First-principles data

With HSE06, we obtain for Zr2Mo2CN (space group P2/m) a D(E) averaged from about 0.2 eV below to about 0.2 eV above E_F of 0.343 states/eV per atom.
Calculations on Ba2TiMnSe6 (space group P-3m1) (+2.25% biaxial strain in the (0001) plane, other dimensions held) with r2SCAN+SOC (remark: not the ground state) yield a D(E) averaged from about 0.2 eV below to about 0.2 eV above E_F of 0.203 states/eV per atom, a maximum spin magnetic moment on a single atom of 3.306 Bohr magnetons and a maximum on-site orbital magnetic moment (absolute value) of 0.028 Bohr magnetons.
Calculations on Al4N3As (space group R-3m) with SOGGA yield a D(E) averaged from about 0.2 eV below to about 0.2 eV above E_F of 0.145 states/eV per atom.
Calculations on HfTaSi2CGe3 (space group Cm) with r2SCAN yield a D(E) averaged from about 0.2 eV below to about 0.2 eV above E_F of 0.354 states/eV per atom.
With HSE12, we obtain for MnOsAl (space group P4/nmm) a D(E) averaged from about 0.2 eV below to about 0.2 eV above E_F of 0.385 states/eV per atom.
With LDA, we obtain for SrZn3Ga (space group I4mm) a D(E) averaged from about 0.2 eV below to about 0.2 eV above E_F of 0.446 states/eV per atom.
Calculations on Ti3ZnAl3Si2 (space group P-62m) (at the lattice parameters of Sc3ZnAl3Si2) with LDA yield a D(E) averaged from about 0.2 eV below to about 0.2 eV above E_F of 0.778 states/eV per atom and a maximum spin magnetic moment on a single atom of 0.000 Bohr magnetons.
With PBEsol, we obtain for Ge4PbC3 (space group P3m1) (at the lattice parameters of Ge4SnC3) (remark: doubtful) a D(E) averaged from about 0.2 eV below to about 0.2 eV above E_F of 0.218 states/eV per atom.
Calculations on Ti3S2Se4 (space group P3m1) (-1% biaxial strain in the (0001) plane) with optB88-vdW yield a D(E) averaged from about 0.2 eV below to about 0.2 eV above E_F of 0.273 states/eV per atom, a strain-induced change in total energy of 1.951 meV per atom and a mean in-plane normal stress in the tension-positive convention of -1.407 GPa.
With r2SCAN-L, we obtain for TiMo2RuN4 (space group P-3m1) a D(E) averaged from about 0.2 eV below to about 0.2 eV above E_F of 0.692 states/eV per atom.
Calculations on Sc3Ag2Zn (space group P4/mmm) (at the lattice parameters of Sc3Ni2Zn) with HSE06 yield a D(E) averaged from about 0.2 eV below to about 0.2 eV above E_F of 0.472 states/eV per atom.
With PBEsol, we obtain for V2In (space group I4/mmm) (ε = +3% along [001], all other strain components zero) a D(E) averaged from about 0.2 eV below to about 0.2 eV above E_F of 0.717 states/eV per atom, a Fermi-surface average of v_F of 3.493 10⁵ m/s, a direction-averaged Drude plasma frequency of 4.017 eV, an ω_p (basal plane) of 4.725 eV, a c-axis Drude plasma frequency of 1.941 eV and a ρ_0λ averaged over transport directions of 12.58 10⁻¹⁶ Ω m².